Simulation summary

Crystal  Symmetry  System  Method  Remark  Result
Cr2NiGe  P4/mmm  -  PBEsol+SOC  -  density of states within about 0.2 eV of the Fermi energy 0.860 states/eV per atom
rock-salt ZrS  Fm-3m  -  r2SCAN meta-GGA  -  density of states within about 0.2 eV of the Fermi energy 0.650 states/eV per atom; mean magnitude of the group velocity on the Fermi surface 7.914 10⁵ m/s
Ru$_{2}$Cu$_{7}$  Immm  -  DFT (PBEsol)  -  density of states within about 0.2 eV of the Fermi energy 0.404 states/eV per atom; G$_{H}$ 79.54 GPa; Young's modulus E in the Hill approximation 210.1 GPa; ν (Hill average) 0.321; polycrystalline longitudinal sound velocity 5.495 km s⁻¹; polycrystalline transverse sound velocity 2.821 km s⁻¹
NiGe  C2/m  -  DFT (PBEsol)  -  density of states within about 0.2 eV of the Fermi energy 0.396 states/eV per atom; mean magnitude of the group velocity on the Fermi surface 5.447 10⁵ m/s; energy difference ΔE with respect to the P213 phase -12.06 meV per atom
Sr$_{2}$CuO$_{2}$Cl$_{2}$  I4/mmm  uniaxially strained by +2% along [110]  SCAN+rVV10  -  density of states within about 0.2 eV of the Fermi energy 0.125 states/eV per atom
Fe2Co2Al3Si  P4/mmm  -1% uniaxial strain along [001]  DFT (PBEsol)  -  density of states within about 0.2 eV of the Fermi energy 0.807 states/eV per atom; spin polarization near E$_{F}$ -31.37 %; highest spin moment of any atom 0.431 μ_B; strain-induced change in total energy 0.804 meV per atom; tension-positive uniaxial stress -2.326 GPa
BaCdPt  P4/nmm  (001) plane strained biaxially by +2.4%, remaining dimensions unchanged  DFT (PBEsol)  -  density of states within about 0.2 eV of the Fermi energy 0.318 states/eV per atom; strain-induced change in total energy 8.833 meV per atom; direction-averaged in-plane stress σ$_{ip}$ (positive for tension) 2.213 GPa
Ti2CoMg  F-43m  on the lattice of Mn2CoMg  r2SCAN meta-GGA  doubtful  density of states within about 0.2 eV of the Fermi energy 0.971 states/eV per atom; mean magnitude of the group velocity on the Fermi surface 2.676 10⁵ m/s; spin polarization near E$_{F}$ 60.18 %; highest spin moment of any atom 0.956 μ_B